Computed values

r2SCAN+rVV10 run on Si32C16O48H32 model of organosilicate glass (SiCOH) in which one bridge in four is CH2, reaction Si-C + NH3 → Si-NH2 + H-C of one molecule with one Si-C bond, at one 1.84 Å bond picked for a low product, with the attacked Si bonded to 3 O and 1 C, and the leaving C to 2 H and 2 Si at angles of 106°, 111° and 117° to the bond, with the molecule beside it, before it reacts (remark: the glass is a bond-switching model) finished: distance between the attacked Si and the leaving C = 1.84 Å, Si(attacked)–N(molecule) distance = 4.70 Å, distance between the attacking molecule's nitrogen and the transferring hydrogen = 1.02 Å, d(C_leaving–H_transferred) = 4.15 Å
r2SCAN+rVV10 run on amorphous hydrogenated silicon carbide (a-SiC:H) containing 42 at.% hydrogen (Si40C44H60 model), reaction Si-C + NH3 → Si-NH2 + H-C of one molecule with one Si-C bond, at one 1.91 Å bond picked as typical, with the attacked Si bonded to 4 C, and the leaving C to 1 H and 3 Si at angles of 107°, 111° and 115° to the bond, with the molecule beside it, before it reacts (remark: the glass is a bond-switching model) finished: distance between the attacked Si and the leaving C = 1.92 Å, Si(attacked)–N(molecule) distance = 3.24 Å, distance between the attacking molecule's nitrogen and the transferring hydrogen = 1.01 Å, d(C_leaving–H_transferred) = 4.09 Å